Simulation summary

According to DFT (r2SCAN), La2Zr2O7 [Fd-3m] (+2.4% biaxial strain in the (111) plane) has a CBM effective mass of 1.07 m0. According to DFT (PBEsol), BaFe₂As₄O₁₄ [C2/c] (remark: not the ground state; doubtful) has a CBM effective mass of 3.33 m0. At the DFT-LDA level, Sc₂Si₄O₁₁ [P1̄] (under 1.5 GPa pressure) shows a CBM effective mass of 1.54 m0. At the DFT (r2SCAN) level, LaBiCu₂O₄ [P3̄m1] (in the unit cell of LaYCu₂O₄) shows a CBM effective mass of 0.80 m0. According to DFT (r2SCAN), ZnSi2O5 [C2/c] has a CBM effective mass of 0.43 m0. According to AM05, Sc₂GeO₅ [C2/c] (+1% uniaxial deformation along [010]) has a CBM effective mass of 1.03 m0. According to hybrid DFT (HSE06), BaMg2P2O8 [P-3] has a CBM effective mass of 0.52 m0. According to DFT (r2SCAN), YHfTaO6 [P-31c] has a CBM effective mass of 1.17 m0. At the DFT (PBEsol) level, HfZrSiO₆ [P3m1] shows a CBM effective mass of 1.38 m0. According to DFT (PBEsol), Al₅As₃Se₃ [Pmm2] (under 2 GPa pressure) (remark: doubtful) has a CBM effective mass of 0.30 m0. According to optB88-vdW, YSc2AlN4 [Pmmm] has a CBM effective mass of 0.27 m0. At the hybrid DFT (HSE06) level, MgLi₂SiSe₄ [I4̄2m] shows a CBM effective mass of 0.25 m0. According to hybrid DFT (HSE06), La₄SnPbO₁₀ [P2/m] has a CBM effective mass of 0.46 m0. At the mBJ level, Ruddlesden-Popper Sr2TiO4 [I4/mmm] (remark: doubtful) shows a CBM effective mass of 0.80 m0. At the DFT (r2SCAN) level, C12H12N2Te2 [P-1] (at 4 GPa) shows a CBM effective mass of 0.81 m0. At the DFT-LDA level, CaIn₂I₄ [C2/m] shows a CBM effective mass of 0.63 m0. According to DFT (PBEsol), Al₃NbO₇ [Pnma] (remark: doubtful) has a CBM effective mass of 2.62 m0. According to DFT (PBEsol), Cs₄Ag₂AsSb [Amm2] (remark: doubtful) has a CBM effective mass of 0.43 m0. At the rVV10 level, C₁₈H₈N₄O₂ [C2/m] (remark: doubtful) shows a CBM effective mass of 1.32 m0. According to DFT (r2SCAN), K6Na6BiAs3 [Cm] has a CBM effective mass of 0.11 m0. At the DFT (r2SCAN) level, KLiZn₃O₄ [Cm] (+1.5% biaxial strain parallel to (001), zero out-of-plane strain) shows a CBM effective mass of 0.31 m0. According to hybrid DFT (HSE06), AcCd2BiO6 [R3] (-2.4% biaxial strain in the (0001) plane) has a CBM effective mass of 0.30 m0. At the PBEsol+U+SOC level, 1T-Lu₂CCl₂ shows a CBM effective mass of 0.39 m0. According to hybrid DFT (HSE06), Ag₃SnF₇ [R3m] has a CBM effective mass of 0.48 m0.